Calculated properties

HSE12s predicts that a substitutional manganese impurity at the copper site (MnCu) (site 1 of 4) in Cu-Sn compound Cu₁₀Sn₃ [P6₃/m, no. 176] (1-in-20 replacement) has a DOS within ~0.4 eV of EF of 0.163 states/eV per atom, a near-EF spin polarization of 1.66 %, a total magnetic moment per cell of 4.589 μB and a maximum local spin moment of 4.586 μB. r2SCAN+rVV10 predicts that ZrCoNiZn [F-43m] has a DOS within ~0.4 eV of EF of 0.700 states/eV per atom. r²SCAN predicts that neutral antisite silver on the rhodium sublattice (AgRh) (site 2 of 3) in Sr-Rh-Ag-Sn compound Sr₂Rh₄AgSn₃ [P4̄m2, no. 115] (30-atom host supercell) has a DOS within ~0.4 eV of EF of 0.487 states/eV per atom. mBEEF predicts that silver copper tin selenide (Ag₂CuSnSe₄) [I4̄2m, no. 121] has a DOS within ~0.4 eV of EF of 0.511 states/eV per atom. GGA-PBEsol gives a substitutional cadmium impurity at the aluminum site (CdAl) in Au-Al compound AuAl [P3̄1m, no. 162] (1-in-18 replacement) a DOS within ~0.4 eV of EF of 0.229 states/eV per atom. HISS predicts that the Ca-Y-Rh compound CaYRh₂ [P4/mmm, no. 123] has a DOS within ~0.4 eV of EF of 0.276 states/eV per atom. HSE gives a substitutional strontium impurity at the lanthanum site (SrLa) (18-fold site) in lanthanum cobalt palladium germanide (La₂CoPd₃Ge₄) [P4mm, no. 99] (1-in-8 replacement) a DOS within ~0.4 eV of EF of 0.475 states/eV per atom. HSE predicts that a substitutional titanium impurity at the tungsten site (TiW) (site 2 of 4) in W-Ni compound W₄Ni₃ [P1, no. 1] (1-in-16 replacement) has a DOS within ~0.4 eV of EF of 0.634 states/eV per atom. GGA-PBEsol gives Ni substituting for Co (13-fold site) in Ti3Co2 [P4/mmm] (1 in 16) a DOS within ~0.4 eV of EF of 1.114 states/eV per atom, a near-EF spin polarization of 8.83 % and a maximum local spin moment of 0.874 μB. SOGGA predicts that the U-Pt-Ga compound UPtGa [P6̄2m, no. 189] has a DOS within ~0.4 eV of EF of 1.739 states/eV per atom, a near-EF spin polarization of 65.89 % and a maximum local spin moment of 1.854 μB. v2-sregTM predicts that the Ru-Pt-Al compound Ru₅Pt₃Al₈ [Pm3̄m, no. 221] (remark: doubtful) has a DOS within ~0.4 eV of EF of 0.235 states/eV per atom. GGA-PBEsol gives a substitutional sulfur impurity at the nitrogen site (SN) in Y₄CNSe₂ [P2/m, no. 10] (1-in-4 replacement) a DOS within ~0.4 eV of EF of 0.267 states/eV per atom. r2SCAN+SOC predicts that the Y-Ru-Au compound Y₅Ru₂Au [Fmmm, no. 69] has a DOS within ~0.4 eV of EF of 0.743 states/eV per atom. optPBE-vdW predicts that Bi substituting for Ge in Hf2GeSb [P63/mmc] (1 in 8) has a DOS within ~0.4 eV of EF of 0.471 states/eV per atom. r²SCAN gives a substitutional gold impurity at the molybdenum site (AuMo) in D019 MoCo₃ (1-in-6 replacement) a DOS within ~0.4 eV of EF of 0.867 states/eV per atom, a near-EF spin polarization of -24.28 %, a total magnetic moment per cell of 16.43 μB and a maximum local spin moment of 1.347 μB. r²SCAN gives Hf substituting for Ti in TiTaSn4 [I4/mcm] (1 in 4) a DOS within ~0.4 eV of EF of 0.549 states/eV per atom. HSE gives a substitutional zinc impurity at the aluminum site (ZnAl) in Mg-Ag-Al compound Mg₃Ag₄Al [R3̄m, no. 166] (1-in-4 replacement) a DOS within ~0.4 eV of EF of 0.237 states/eV per atom. r²SCAN gives a substitutional iron impurity at the cobalt site (FeCo) (12-fold site) in antiperovskite tetracobalt nitride (1-in-32 replacement) a DOS within ~0.4 eV of EF of 0.794 states/eV per atom, a near-EF spin polarization of -76.15 %, a total magnetic moment per cell of 54.92 μB and a maximum local spin moment of 3.263 μB. r2SCAN+rVV10 gives a substitutional iron impurity at the rhodium site (FeRh) (site 1 of 2) in Mo-Rh compound MoRh₂ [Pnma, no. 62] (1-in-16 replacement) a DOS within ~0.4 eV of EF of 0.638 states/eV per atom. r2SCAN+rVV10 predicts that a substitutional palladium impurity at the platinum site (PdPt) in Ba-Pt-Ni compound Ba₆PtNi [P3̄1c, no. 163] (1-in-4 replacement) has a DOS within ~0.4 eV of EF of 0.837 states/eV per atom. HSE predicts that a substitutional antimony impurity at the silicon site (SbSi) in AuAg₂SiSe₄ [I4̄2m, no. 121] (1-in-4 replacement) has a DOS within ~0.4 eV of EF of 0.418 states/eV per atom. HSE gives Ta4GaTe2Se2S4 [Imm2] a DOS within ~0.4 eV of EF of 0.220 states/eV per atom. LDA (VWN) gives neutral antisite calcium on the palladium sublattice (CaPd) in calcium palladium silicide (Ca₂Pd₃Si) [R3̄m, no. 166] (24-atom host supercell) a DOS within ~0.4 eV of EF of 0.425 states/eV per atom. r2SCAN+D4 gives γ-brass Ag₉In₄ a DOS within ~0.4 eV of EF of 0.211 states/eV per atom. GGA-PBEsol gives a neutral palladium vacancy (VPd) in Sc-Pd-Ni-Cu compound Sc₄PdNi₂Cu [R3̄m, no. 166] (32-atom host supercell) a DOS within ~0.4 eV of EF of 0.756 states/eV per atom. GGA-PBEsol gives a neutral silicon vacancy (VSi) in ThCr2Si2-type LaCo₂Si₂ (25-atom host supercell) a DOS within ~0.4 eV of EF of 0.774 states/eV per atom. BEEF-vdW gives neutral antisite phosphorus on the aluminum sublattice (PAl) in ordered In₁.₅Al₀.₅NP [Pmm2, no. 25] (32-atom host supercell) a DOS within ~0.4 eV of EF of 0.096 states/eV per atom. r2SCAN+SOC predicts that a substitutional gold impurity at the palladium site (AuPd) (site 2 of 3) in lanthanum palladium silver silicide (La₂Pd₄AgSi₃) [P4̄m2, no. 115] (1-in-16 replacement) has a DOS within ~0.4 eV of EF of 0.516 states/eV per atom. HSEsol gives a substitutional selenium impurity at the sulfur site (SeS) in scandium indium sulfide (Sc₂InS) [R3̄m, no. 166] (1-in-7 replacement) a DOS within ~0.4 eV of EF of 0.383 states/eV per atom. LAK gives triplatinum tetroxide [Pm3̄n, no. 223] a DOS within ~0.4 eV of EF of 0.613 states/eV per atom. HSEsol predicts that the V-W compound VW₃ [Immm, no. 71] (remark: doubtful: the average over energy may be far from the value at the Fermi level itself, and can even change the other way) has a DOS within ~0.4 eV of EF of 0.344 states/eV per atom. rev-vdW-DF2 gives the Mg-In-Y-Ga compound Mg₅InY₈Ga₂ [I4mm, no. 107] (pair in the far arrangement) a DOS within ~0.4 eV of EF of 0.842 states/eV per atom.